Simulation summary

r²SCAN gives trigonal HfZrBiAs (#164) a wavelength at the reflectance minimum of 520 nm and a dip reflectance of 45 %.

r²SCAN gives Y2Sc2CBi2 (I4/mmm) a main component V_zz of the EFG tensor at C of 0.82 ×10²¹ V/m², a C quadrupolar asymmetry parameter η_Q of 0.00, a main component V_zz of the EFG tensor at Bi of 1.69 ×10²¹ V/m², a Bi quadrupolar asymmetry parameter η_Q of 0.00, a Bi quadrupolar coupling magnitude of 17.2 MHz and a highest Bi NQR frequency of 2.87 MHz.

r²SCAN gives ruthenium-99 Mössbauer spectra of tetragonal CrRu4Al3 (#139) a chemical isomer shift of Ru relative to ruthenium metal of -0.28 mm/s, a quadrupole coupling eQV_zz at the Ru site of 0.24 mm/s, a main component V_zz of the EFG tensor at Ru of 3.06 ×10²¹ V/m² and a Ru quadrupolar asymmetry parameter η_Q of 0.41.

r2SCAN+U gives monoclinic Pb2CdPuO6 (#12) an average net Bader charge per Pb atom of 1.38 e, an average net Bader charge per Cd atom of 1.34 e, an average net Bader charge per Pu atom of 2.65 e and an average net Bader charge per O atom of -1.12 e.

r2SCAN+rVV10 gives triclinic C12H14O3 (#2) an average net Bader charge per C atom of 0.22 e, an average net Bader charge per H atom of 0.06 e and an average net Bader charge per O atom of -1.18 e.

r²SCAN gives tetragonal Gd5In3 (#140) an average net Bader charge per Gd atom of 1.11 e and an average net Bader charge per In atom of -1.85 e.

r²SCAN gives LaYIr2Ge4 (Immm) an E_form of -0.9 eV per atom.

r2SCAN+rVV10 gives monoclinic Pb2InBr5 (#14) an E_form of -1.0 eV per atom.

r2SCAN shifted to the HSE06 gap predicts that triclinic Ba4Bi2O9 (#2) has a theoretical onset energy in excess of the band gap E_g of 0.42 eV, a direct absorption onset at α = 10 μm⁻¹ of 3.00 eV, a linear absorption coefficient (direct transitions, 589 nm) of 0.00 per μm and an ideal PCE at 0.5 μm absorber thickness (direct transitions only) of 8.8 %.

r²SCAN gives orthorhombic Sc4AuCSb (#63) a real part of the relative permittivity at 633 nm of 8.3 and an imaginary part of the relative permittivity at 633 nm of 11.

r²SCAN gives B2 ScIr (remark: metallic, and in good metals electrons carry most of the heat) a κ_el at 300 K from the Wiedemann–Franz relation of 230 W/(m·K), a B/G of 2.16, a longitudinal elastic wave velocity (v_l) of 4.97 km/s, a speed of sound (transverse waves) of 2.66 km/s, a v_m of 2.97 km/s, a Debye temperature (Θ_D) of 347 K and an amorphous limit of the lattice thermal conductivity of 0.88 W/(m·K).

r2SCAN shifted to the HSE06 gap predicts that orthorhombic barium indate has a theoretical onset energy in excess of the band gap E_g of 0.80 eV, a direct absorption onset at α = 10 μm⁻¹ of 3.85 eV, a linear absorption coefficient (direct transitions, 589 nm) of 0.00 per μm and an ideal PCE at 0.5 μm absorber thickness (direct transitions only) of 3.3 %.

r2SCAN+U predicts that rhombohedral FeCrF6 (#148) has a modulus of elasticity in shear of 42.6 GPa, a tensile modulus of 91.7 GPa, a negative ratio of transverse to axial strain of 0.08, a density ρ of 3.82 g/cc, a modulus of hydrostatic compression of 30.2 GPa and a universal elastic anisotropy index of 3.2.

r²SCAN predicts that AgCrSnS4 (Imma) has an electron band mass of 0.39 m_0.

r²SCAN gives orthorhombic TaW6Mo5 (#71) an average QTAIM atomic volume of Ta of 14.2 Å³, an average QTAIM atomic volume of W of 16.9 Å³ and an average QTAIM atomic volume of Mo of 15.1 Å³.

r²SCAN gives Mn3VS8 (P63mc) a local magnetic moment on Mn of 3.11 μB and a local magnetic moment on V of 1.26 μB.